First-principles data

Calculations on BeZn2S2Se in P3m1 with PET-OMat-S+D3(BJ) (machine-learned potential) yield a bulk modulus of 75 GPa.

Calculations on HfPtSi in No. 62 with PET-MAD-S 1.6 (machine-learned potential) yield a bulk modulus of 177 GPa.

With DFT-PBEsol, we obtain for LaYAl2O6 in P4/mmm a bulk modulus of 212 GPa.

Calculations on ordered Mg$_{0.2}$Cd$_{0.8}$O in No. 82 with MACE-MPA-0 (machine-learned potential) yield a bulk modulus of 96 GPa.

Calculations on SnZr$_2$N$_4$ in No. 74 with PET-MAD-S 1.6 (machine-learned potential) yield a bulk modulus of 210 GPa.

With PET-MAD-S 1.6 (machine-learned potential), we obtain for Al$_3$NPAs in No. 44 a bulk modulus of 101 GPa.

Calculations on ScAu$_2$ in No. 191 (at 3 GPa) with DFT-PBEsol yield a bulk modulus of 135 GPa.

With MACE-MPA-0 (machine-learned potential), we obtain for ScAsO$_4$ in No. 82 a bulk modulus of 22 GPa.

With DFT-PBE, we obtain for WP in P-6m2 a bulk modulus of 237 GPa.

Calculations on ordered W$_{0.5}$Mo$_{0.5}$SSe in No. 187 with GFN1-xTB (tight binding) (remark: doubtful: it relaxed to a cell whose proportions differ from the given one's by over 8%) yield a bulk modulus of 56 GPa.

Calculations on Hf$_5$NbCN$_5$ in No. 156 with PET-OMat-S (machine-learned potential) yield a bulk modulus of 255 GPa.

With SevenNet-0 (machine-learned potential), we obtain for La6MgInC2 in P4/mmm a bulk modulus of 56 GPa.

With PET-MAD-S 1.6 (machine-learned potential), we obtain for ordered Sn$_{0.2}$Si$_{0.8}$C in No. 119 a bulk modulus of 194 GPa.

With DFT-PBEsol, we obtain for ordered Mg$_{0.5}$Zn$_{0.5}$O in No. 26 a bulk modulus of 133 GPa.

With PET-OMat-S (machine-learned potential), we obtain for Ga$_5$AlN$_6$ in No. 146 a bulk modulus of 172 GPa.

With PET-OMat-S (machine-learned potential), we obtain for Sc2AlGa2N5 in R3m a bulk modulus of 200 GPa.

With SevenNet-l3i5 (machine-learned potential), we obtain for InB4Sb5 in Cm a bulk modulus of 64 GPa.

With PET-OMat-S (machine-learned potential), we obtain for ordered TaSi$_{0.75}$Ge$_{0.25}$ in No. 47 a bulk modulus of 168 GPa.

With DFT-PBE, we obtain for ordered SnS$_{0.5}$Se$_{0.5}$ in No. 166 (constrained to the Pb$_2$SSe lattice) a bulk modulus of 36 GPa.

With DFT-PBE, we obtain for bcc Cs a bulk modulus of 2 GPa. Experiment gives it a bulk modulus of 2 GPa (300 K).

Calculations on SrCaCo4As4 in C2/m with SevenNet-0 (machine-learned potential) yield a bulk modulus of 73 GPa.

With PET-MAD-S 1.6 (machine-learned potential), we obtain for ordered Cd$_{0.8}$Zn$_{0.2}$Te in No. 160 a bulk modulus of 39 GPa.

With EAM (force field), we obtain for Co2PtNi in Cmmm a bulk modulus of 195 GPa.

Calculations on TiSnSSe3 in P3m1 with SevenNet-l3i5+D3(BJ) (machine-learned potential) yield a bulk modulus of 37 GPa.